Computed values

* TlAsS3 (1 1 0) surface (Immm, orthorhombic): r²SCAN+rVV10 semilocal ionisation energy 6.11 eV, semilocal electron affinity 4.88 eV
* LaTaN2 (0 0 1) surface (P4/nmm, tetragonal): PBE surface energy 1.3 J/m²
* Li4Mg3O5 (R-3m, rhombohedral): BEEF-vdW energy of formation -2.3 eV per atom
* Li2Zn3S4 (P-4m2, tetragonal): r2SCAN net moment 0.0 μB per atom